Simulation summary

- tetragonal La2Ir4InAs3 (#115), Si_As defect (8-fold site), 1 in 12: DFT-r2SCAN substitutional energy -0.2 eV
- tetragonal ADA (H6AsNO4), Sn_As defect, 1 in 4: DFT-HSE06 (remark: doubtful: it includes the strain energy of another functional's geometry) substitutional energy 2.8 eV
- orthorhombic La4Ni3Sb8 (#42), Cd_Sb defect (site 3 of 3), 1 in 16: optB88-vdW (remark: doubtful: it includes the strain energy of another functional's geometry) substitutional energy 1.4 eV
- orthorhombic K3HWOS4 (#31), Se_S defect (site 2 of 3), 1 in 16: AM05 (remark: doubtful: it includes the strain energy of another functional's geometry) substitutional energy 0.3 eV
- triclinic Tl2Cu2ZrS4 (#2), P_S defect (3-fold site), 1 in 12: BEEF-vdW substitutional energy 1.8 eV
- Ti2PtNiSi2 (R3m), Y substituting for Ti (10-fold site), 1 in 8: r2SCAN+SOC (remark: doubtful: it includes the strain energy of another functional's geometry) substitutional energy 0.9 eV
- Rb2Pt3S4 (Fmmm), O substituting for S, 1 in 16: r2SCAN+rVV10 substitutional energy 0.3 eV
- monoclinic BaSb2P (#12), K_Ba defect, 1 in 8: GAM substitutional energy 1.0 eV
- 4Hb-TaSe2 (P63/mmc), Sc substituting for Ta (site 1 of 2), 1 in 16: r2SCAN+D3(BJ) (remark: doubtful: the cells may differ in a second way, such as a distortion that only some of them made, so their differences needn't come from the stated change) substitutional energy -2.3 eV
- monoclinic TlIn4I5 (#12), Pb_In defect (site 2 of 2), 1 in 12: DFT (LDA) (remark: doubtful: it includes the strain energy of another functional's geometry) substitutional energy 0.7 eV
- tetragonal Al2PBi (#122), Ge_P defect, 1 in 8: r2SCAN+rVV10 substitutional energy 1.8 eV
- NaLiBe2P2 (P-3m1), Au substituting for Be, 1 in 8: DFT-HSE06 (remark: doubtful: it includes the strain energy of another functional's geometry) substitutional energy 1.6 eV